DFT results

| compound | symmetry | system | functional | remark | result | experimental value |
|---|---|---|---|---|---|---|
| Al6P4AsSb | Cm | S substituting for P (site 2 of 4), 1 in 12 | PBEsol | - | calculated largest spacing between adjacent energy levels near the Fermi level 0.862 eV; calculated energy gap between occupied and unoccupied states 0.000 eV | - |
| 2H-AlCuO₂ | - | biaxially strained by -2.4% in the (0001) plane | LDA | - | calculated largest spacing between adjacent energy levels near the Fermi level 1.881 eV; calculated energy gap between occupied and unoccupied states 1.881 eV | - |
| GeS₂ | C2/m | - | HSE06@PBE | - | calculated largest spacing between adjacent energy levels near the Fermi level 2.992 eV; calculated energy gap between occupied and unoccupied states 2.992 eV | GeS2 (amorphous): optical gap 3.15 eV |
| Al₂InN₃ | P3m1 | - | PBEsol | - | calculated largest spacing between adjacent energy levels near the Fermi level 0.690 eV; calculated energy gap between occupied and unoccupied states 0.690 eV | - |
| Na3As-type Na₃Sb | - | neutral interstitial Cu atom, 24 atoms per supercell | r2SCAN | doubtful: the moment doesn't fit the electron count, so bands are partly filled on this k-mesh | calculated largest spacing between adjacent energy levels near the Fermi level 0.297 eV; calculated energy gap between occupied and unoccupied states 0.000 eV | Na3Sb (hexagonal, P63/mmc): band gap 1.1 eV (n-type photocathode) |
| SnSiO4 | P21 | P substituting for O (site 7 of 8), 1 in 16 | WC | - | calculated largest spacing between adjacent energy levels near the Fermi level 1.184 eV; calculated energy gap between occupied and unoccupied states 1.184 eV | - |
| NbS₂Cl₂ | C2/m | neutral S antisite on the Cl site, 30 atoms per supercell | HSE06@PBE | - | calculated largest spacing between adjacent energy levels near the Fermi level 0.979 eV; calculated energy gap between occupied and unoccupied states 0.814 eV; total spin moment ms of the cell 0.999 Bohr magnetons; maximum spin magnetic moment on a single atom 0.322 Bohr magnetons | undoped NbS2Cl2 (C2/m): band gap 1.89 eV (single crystal, 298 K, indirect, optical absorption) |
| KAuF4 | I4/mcm | - | PBE+D3(BJ) | doubtful | calculated largest spacing between adjacent energy levels near the Fermi level 2.322 eV | - |